Computed values

Q: What does r2SCAN meta-GGA give for InAl3O6 [R3]?
A: The atomic volume is 9.4 Å³/atom.

Task: estimate the rev-vdW-DF2 result for the silver hafnium molybdenum fluoride Ag2HfMoF12 [Cmmm, #65] (at 1.5 GPa) (remark: doubtful).
Answer: atomic volume 14.5 Å³/atom

Q: What does r²SCAN+D3(BJ)-ATM give for the titanium niobium tantalum silicide Ti2NbTa2Si5 [R3m, #160]?
A: The atomic volume is 16.5 Å³/atom.

Q: What does DFT (PBE) give for the barium copper ruthenium arsenide BaCuRuAs2 [I-4m2, #119] (+0.5% biaxial strain in the (001) plane)?
A: The atomic volume is 21.8 Å³/atom.